r2SCAN+rVV10 predicts that a free-standing (111) film of 5 cation layers cut from polar orthorhombic (Pca21) HfO2 (polar axis c, with 6 H2O taken up on each face per 45 Å² cell) (remark: not checked against measurements; some molecules are loosely bound and turn easily; sensitive to the arrangement of H) has a vacuum level step across the film (positive-polarization side minus negative-polarization side) of -3.04 eV and an ionization energy shift with respect to the bare film (referenced to the bulk band edge, average of both faces) of -0.96 eV.

PBEsol on r2SCAN+rVV10 geometries predicts that a polar o-phase (Pca21) Hf0.5Zr0.5O2 (111) film with 5 layers of metal ions and vacuum on both sides (P ∥ c, alternating Hf/Zr planes, 2 × (OH⁻ on the P+ face, H⁺ on the P− face) adsorbed per 45 Å²) (remark: not checked against measurements; it may have no barrier to the lower form; sensitive to the arrangement of H; only metastable) has a vacuum level step across the film (positive-polarization side minus negative-polarization side) of 0.26 eV.